Simulation summary

- perovskite-type YRh3B: r²SCAN energy of formation -0.8 eV/atom
- K2TaNbO6 in Cm: r2SCAN+rVV10 energy of formation -2.9 eV/atom